Task: estimate the DFT-r2SCAN result for FePd2 (Cmmm, no. 65).
Answer: formation energy per atom -0.14 eV/atom